Calculated properties

LDA gives TiV₂B₆ [R-3m, #166] a density of states N(E) averaged over approximately E_F ± 0.4 eV of 0.335 states/eV per atom, a G_VRH of 271.8 GPa, an E_Hill of 626.6 GPa, a maximum phonon frequency at Γ (simulation cell) of 959.2 1/cm, an excess enthalpy over a mechanical mixture of P6/mmm TiB₂ and P6/mmm VB₂ of 3.630 meV per atom and a Voigt-Reuss-Hill Poisson ratio ν_VRH of 0.153.

r2SCAN predicts that RuIrCuAg [P4mm, #99] has a resistivity–mean free path product in the basal plane of 8.349 10⁻¹⁶ Ω m², a ρλ along the c-axis of 19.04 10⁻¹⁶ Ω m², a Voigt-Reuss-Hill Poisson ratio ν_VRH of 0.289, a longitudinal wave velocity of the polycrystalline aggregate of 4.928 km/s, a v_t (polycrystal) of 2.685 km/s and a Debye temperature from elastic constants of 368.5 K.

PET-OMAD-S (machine-learned potential) predicts that D022 TiAl₃ (at 6 GPa) (remark: without LO-TO splitting) has a top zone-centre optical mode of 363 1/cm.

PBEsol gives full-Heusler LuPd₂Sn (remark: without LO-TO splitting) a top zone-centre optical mode of 138 1/cm.